DFT results

Task: estimate the r2SCAN+rVV10 result for a surface Zn atom (bonded to 3 O, and to Cl of the adsorbate; 3.4 Å below the adsorbate-free surface's top heavy atom) beside intact adsorbed BCl3 on a-InGaZnO<sub>4</sub> functionalized with OH at 6.9 groups/nm² (coverage 0.86 per nm²) (remark: one small patch, and a learned potential made the glass; the surface is metastable, as it has a lower form; a bond of the surface opens).
Answer: length of the shortest zinc–oxygen bond 1.86 Å, Zn-O bond length (max) 2.03 Å and Zn–Cl bond length to the adsorbate 2.42 Å

Q: What does r2SCAN+rVV10 give for a surface Zn atom (bonded to 4 O; 1.3 Å below the adsorbate-free surface's top heavy atom; one of 2 alike) beside the adsorbed product of the step O-ZnEt* + O3 → O-Zn(OOOEt)* (earlier: ZnEt2 binds at O-H and loses Et as C2H6) on hydroxylated wurtzite ZnO(0001) (5.6 bridging OH/nm²) (coverage 0.92 per nm²) (remark: the slab has an unscreened polarization field; the product may have lower forms)?
A: The length of the shortest zinc–oxygen bond is 1.97 Å and the Zn-O bond length (max) is 2.03 Å.